Crystal	Space group	Case	Functional	Remark	Result
m-HfO2	-	nickel substitutional on hafnium (Ni_Hf), net spin 2 μB at charge -2 and 1 μB at charge -3	DFT-HSE06	one vibration describes it poorly; from an extrapolated curve; such values missed their lab check	S (q = -3, from the q = -2 geometry) 72
α-quartz SiO2	P3221	Br on O's site, net spin 0 μB at charge +1 and 1 μB at charge 0	DFT-HSE06	one vibration describes it poorly; such values missed their lab check	S (q = +1, from the q = 0 geometry) 61; effective vibrational energy ħΩ of the charge +1 state along the +1/0 configuration coordinate 49 meV; effective vibrational energy ħΩ of the charge 0 state along the +1/0 configuration coordinate 47 meV; PL band width W(0 K) for hole capture by the 0 state 0.67 eV